We ran Boltzmann equation in r²SCAN on MgGeO3 ilmenite (temperature: 600) and found that its isotropic average of the lattice thermal conductivity at 600 K at the r2SCAN level is 7.72 W/mK, its smallest principal value of the lattice thermal conductivity tensor at 600 K from the Boltzmann transport equation with r²SCAN is 6.63 W/mK, its ratio of maximum to minimum directional lattice thermal conductivity at 600 K from the Boltzmann transport equation with the r2SCAN functional is 1.25, its r2SCAN BTE mode-averaged phonon linewidth normalized by frequency at 600 K is 2.69 % and its relative coherence contribution to the lattice thermal conductivity at 600 K (BTE, r2SCAN) is 8.60 %.
We ran Boltzmann equation in r²SCAN on MgHfO3 (R-3) (temperature: 600) and found that its isotropic average of the lattice thermal conductivity at 600 K at the r2SCAN level is 4.37 W/mK, its smallest principal value of the lattice thermal conductivity tensor at 600 K from the Boltzmann transport equation with r²SCAN is 4.36 W/mK, its ratio of maximum to minimum directional lattice thermal conductivity at 600 K from the Boltzmann transport equation with the r2SCAN functional is 1.00, its r2SCAN BTE mode-averaged phonon linewidth normalized by frequency at 600 K is 4.10 % and its relative coherence contribution to the lattice thermal conductivity at 600 K (BTE, r2SCAN) is 12.00 %.